{"formula": "AgZnPO4", "sg": "I-4", "xc": "DFT-PBEsol", "incompressibility [GPa]": 81}
{"formula": "Pd4Ag5", "sg": "I4/mmm", "xc": "EAM (force field)", "incompressibility [GPa]": 138}